crystal & space group & case & functional & E(-/+) - E_VBM [eV] & E_CBM - E(-/+) [eV] \\
\hline
Mg2HgCdSe4 & No. 121 & F_Se & r2SCAN+rVV10 with HSE06 band edges & 1.47 & 0.51 \\